DFT results

Ag4TiSiTe6 in Cm
functional: PBE0
remark: doubtful: it includes the strain energy of another functional's geometry
mixing enthalpy with respect to Cmc21 Ag2TiTe3 and Cmc21 Ag2SiTe3: -2.771 meV per atom